DFT results

crystal  symmetry  theory  result  lab value
P4O8 (diphosphorus tetroxide)  C2/c, No. 15  HSE06+D3  theoretical least direct gap 5.74 eV; density 2.59 g/cm³; energy above competing phases 64 meV/atom  P4O8 (orthorhombic): density = 2.539 g/cm³ (293 K)
Cu2BeSiS4  I-42m, No. 121  HSE06 hybrid DFT  theoretical least direct gap 2.84 eV  -